{"compound": "MnF2", "space_group": "Pbcn", "method": "r²SCAN+U", "Néel transition temperature [K]": 60, "mean-field ordering temperature [K]": 78, "Curie–Weiss temperature [K]": -68, "magnon bandwidth W [meV]": 8.6, "largest spin-wave velocity [km/s]": 2.8, "lowest magnon propagation speed [km/s]": 2.4, "measured": "MnF2 (P42/mnm): Curie-Weiss temperature = -80 K; MnF2 (rutile, P42/mnm): Néel temperature = 67 K"}
{"compound": "HfZr2NbN", "space_group": "P4/mmm", "method": "DFT-r2SCAN", "Vzz(N) [×10²¹ V/m²]": -0.63, "electric field gradient asymmetry η at the nitrogen nucleus": 0.00, "unsigned quadrupole coupling constant (QCC) of N [MHz]": 0.313, "highest pure quadrupole resonance frequency of nitrogen [MHz]": 0.234}
{"compound": "Cs3TlMn2Br9", "space_group": "P-3m1", "method": "r²SCAN+U+rVV10", "N(EF) [per eV per atom]": 0.15}
{"compound": "Al4CoY2Si2", "space_group": "I4/mmm", "method": "DFT-r2SCAN", "remark": "metallic, and in good metals electrons carry most of the heat", "K/G": 1.34, "P-wave velocity VP [km/s]": 7.02, "transverse elastic wave velocity vt [km/s]": 4.30, "average speed of sound [km/s]": 4.75, "θD [K]": 540, "minimum lattice thermal conductivity [W/(m K)]": 1.3}
{"compound": "defect chalcopyrite In2CdTe4", "space_group": "I-4", "method": "r²SCAN+rVV10 shifted to the HSE06 gap", "long-wavelength refractive index": 2.90, "high-frequency dielectric constant": 8.40, "n(589 nm)": 3.43, "zero-frequency electronic birefringence Δn(0)": 0.019, "birefringence at a wavelength of 589 nm": 0.022, "direct absorption onset at α = 1 μm⁻¹ [eV]": 1.72}
{"compound": "ZnLaFrTe3", "space_group": "Cmcm", "method": "r²SCAN+rVV10", "Vzz(Fr) [×10²¹ V/m²]": 6.80, "electric field gradient asymmetry η at the francium nucleus": 0.72, "Vzz(La) [×10²¹ V/m²]": 3.30, "electric field gradient asymmetry η at the lanthanum nucleus": 0.10, "unsigned quadrupole coupling constant (QCC) of La [MHz]": 16.4, "highest pure quadrupole resonance frequency of lanthanum [MHz]": 3.52}
{"compound": "Sn2Al2Sr", "space_group": "P-3m1", "method": "DFT-r2SCAN", "crystallographic density Dx [g cm⁻³]": 4.48}
{"compound": "C10H14Cl2N4O7P2", "space_group": "C2/c", "method": "r²SCAN+rVV10", "per-atom electron population of the occupied O(2p) states": 5.0, "centre of gravity of the occupied O 2p states with respect to the top of the valence band [eV]": -3.62, "per-atom electron population of the occupied N(2p) states": 3.8, "centre of gravity of the occupied N 2p states with respect to the top of the valence band [eV]": -6.02, "per-atom electron population of the occupied Cl(3p) states": 5.1, "centre of gravity of the occupied Cl 3p states with respect to the top of the valence band [eV]": -3.30}
{"compound": "InCa3As3", "space_group": "Pnma", "method": "r²SCAN+rVV10", "bulk modulus −V(∂P/∂V) [GPa]": 49.1}
{"compound": "ZnIr2Mg6", "space_group": "P42/mnm", "method": "DFT-r2SCAN", "density of states at the Fermi level with spin-orbit coupling [per eV per atom]": 0.30, "atomization energy per atom with SOC [eV per atom]": 2.98}
{"compound": "Ce3Ba2S8", "space_group": "C2/m", "method": "r²SCAN+rVV10", "mean atomic volume [Å3/atom]": 31.0}
{"compound": "MnCoMg30O32", "space_group": "P4/mmm", "method": "r²SCAN+U", "electron effective mass mn* (density of states) [m₀]": 11, "300 K effective density of conduction-band states NC [cm^-3]": 9.8e+20, "spacing of the two lowest conduction bands in the spin channel of the CBM [eV]": 1.01, "E_CBM(opposite spin) − E_CBM [eV]": 1.08, "hole effective mass mh* [m₀]": 4.8, "hole DOS mass mdh [m₀]": 5.0}
{"compound": "NbCuO3", "space_group": "Pnma", "method": "r²SCAN shifted to the HSE06 gap", "long-wavelength refractive index": 3.00, "high-frequency dielectric constant": 9.02, "n(589 nm)": 3.34, "zero-frequency electronic birefringence Δn(0)": 0.135, "birefringence at a wavelength of 589 nm": 0.735, "direct absorption onset at α = 1 μm⁻¹ [eV]": 1.47}
{"compound": "Ce2PtIn8", "space_group": "P4/mmm", "method": "DFT-r2SCAN", "crystallographic density Dx [g cm⁻³]": 8.50}
{"compound": "PaPtKSe3", "space_group": "Cmcm", "method": "r²SCAN+rVV10", "heat of formation [eV per atom]": -1.34}
{"compound": "RhCoMnGe", "space_group": "F-43m", "method": "DFT-r2SCAN", "average Bader charge of Mn [e]": 0.75, "average Bader charge of Co [e]": -0.03, "average Bader charge of Rh [e]": -0.83, "average Bader charge of Ge [e]": 0.12}
{"compound": "V2MnBaK2O8", "space_group": "P-3m1", "method": "r²SCAN+U", "per-atom electron population of the occupied V(3d) states": 3.0, "centre of gravity of the occupied V 3d states with respect to the top of the valence band [eV]": -3.81, "per-atom electron population of the occupied O(2p) states": 5.0, "centre of gravity of the occupied O 2p states with respect to the top of the valence band [eV]": -2.82}
{"compound": "Mn4TaTi", "space_group": "F-43m", "method": "DFT-r2SCAN", "average spin moment per Mn atom including induced moments [μ_B]": 1.52}
{"compound": "V4SbTe8", "space_group": "F-43m", "method": "r²SCAN+rVV10", "Vzz(V) [×10²¹ V/m²]": 0.93, "electric field gradient asymmetry η at the vanadium nucleus": 0.00, "unsigned quadrupole coupling constant (QCC) of V [MHz]": 1.17, "highest pure quadrupole resonance frequency of vanadium [MHz]": 0.250, "Vzz(Sb) [×10²¹ V/m²]": 0.00}
{"compound": "Y8NTe4S3", "space_group": "R-3m", "method": "DFT-r2SCAN", "imaginary part of the interband dielectric function at 0.5 eV": 40, "imaginary part of the interband dielectric function at 0.75 eV": 33, "imaginary part of the interband dielectric function at 1 eV": 16, "imaginary part of the interband dielectric function at 1.25 eV": 16, "imaginary part of the interband dielectric function at 1.5 eV": 12, "imaginary part of the interband dielectric function at 2 eV": 9.3}
{"compound": "Cu2CePbCl8", "space_group": "P-1", "method": "r²SCAN+rVV10", "Fermi-level spin polarization [%]": 100}
{"compound": "UH4C8O6", "space_group": "P-1", "method": "r²SCAN+rVV10", "per-atom electron population of the occupied C(2p) states": 2.6, "centre of gravity of the occupied C 2p states with respect to the top of the valence band [eV]": -4.50, "per-atom electron population of the occupied O(2p) states": 4.5, "centre of gravity of the occupied O 2p states with respect to the top of the valence band [eV]": -3.22}
{"compound": "MgMn2GaO6", "space_group": "P1", "method": "r²SCAN+U", "unsigned quadrupole coupling constant (QCC) of Ga [MHz]": 17.8, "highest pure quadrupole resonance frequency of gallium [MHz]": 9.08}
{"compound": "PbNa2KF8", "space_group": "P2/m", "method": "r²SCAN shifted to the HSE06 gap", "direct absorption onset at α = 1 μm⁻¹ [eV]": 4.45, "computed excess of the optical onset over the energy gap [eV]": 0.02, "direct absorption onset at α = 10 μm⁻¹ [eV]": 4.87, "α_dir(589 nm) [per μm]": 0.00, "ideal solar cell efficiency for a 0.5 μm thick absorber with direct absorption only [%]": 0.0}